At the PBEsol ΔSCF on r²SCAN+rVV10 geometries level, a surface Ga atom (bonded to 3 N, and to F of the adsorbate; 0.2 Å below the adsorbate-free surface's top heavy atom) beside reacted hexafluoroacetylacetone (enol) (split into C5HF6O2 (on Ga and N) and H (on N)) on pristine GaN (10-10) facet (coverage = 1.01/nm2) (remark: its lab check passed, but had no case like this; its calibration, in a metal, may not carry over; other products may be lower) shows an E$_B$(Ga 2p3/2) (adsorbate-free surface E$_{vac}$ = 0, calibrated to one experimental line) of 1122.78 eV.
At the HSE06 ΔSCF on r²SCAN+rVV10 geometries level, a Ga atom (in C2H6GaO; bonded to O and C, and to 2 O of the surface) of the adsorbed product of the step O-GaEt2* + H2O → O-GaEt(OH)* + C2H6 (earlier: GaEt3 binds at O-H and loses Et as C2H6) on HfO$_2$(-111) (monoclinic, hydroxylated, 2.3 terminal OH nm⁻² + 2.3 bridging OH nm⁻²) (coverage = 0.76/nm2) (remark: its lab check passed, but had no case like this; its calibration, in a metal, may not carry over; the product may have lower forms) shows an E$_B$(Ga 2p3/2) (adsorbate-free surface E$_{vac}$ = 0, calibrated to one experimental line) of 1122.78 eV.
At the HSE06 ΔSCF on r²SCAN+rVV10 geometries level, a surface Ga atom (bonded to H and 3 O; 0.1 Å above the adsorbate-free surface's top heavy atom) beside reacted Si2H6 (split into H5Si2 (on O) and H (on Ga)) on beta-Ga$_2$O$_3$ (010) (clean surface) (coverage = 0.73/nm2) (remark: its lab check passed, but had no case like this; the surface is metastable, as it has a lower form; its calibration, in a metal, may not carry over; other products may be lower) shows an E$_B$(Ga 2p3/2) (adsorbate-free surface E$_{vac}$ = 0, calibrated to one experimental line) of 1123.28 eV.
According to RPBE ΔSCF on r²SCAN+rVV10 geometries, a Ga atom (bonded to 3 Cl, and to Ru of the surface) of intact adsorbed GaCl3 on Ru(0001) with 1 ML of H in fcc sites (coverage = 0.99/nm2) (remark: its lab check passed, but had no case like this; its calibration, in a metal, may not carry over) has a Ga 2p3/2 binding energy (referenced to the Fermi level, calibrated to one measured line) of 1116.72 eV.
At the HSE06 ΔSCF on r²SCAN+rVV10 geometries level, a surface Ga atom (bonded to 3 As, and to O of the adsorbate; 0.5 Å below the adsorbate-free surface's top heavy atom) beside intact adsorbed hexafluoroacetylacetone (enol) on pristine In$_{0.5}$Ga$_{0.5}$As (110) facet (coverage = 0.69/nm2) (remark: its lab check passed, but had no case like this; the alloy is an ordered stand-in; its calibration, in a metal, may not carry over) shows an E$_B$(Ga 2p3/2) (adsorbate-free surface E$_{vac}$ = 0, calibrated to one experimental line) of 1121.61 eV.